DFT results

## Pt, neutral single vacancy (VPt), 27-atom cell
GGA-PBE results
density of states within about 0.4 eV of the Fermi level: 1.500 states/eV per atom

## La2 Mo1 N4 Ti1 [P-6m2]
AM05 results
density of states within about 0.4 eV of the Fermi level: 0.248 states/eV per atom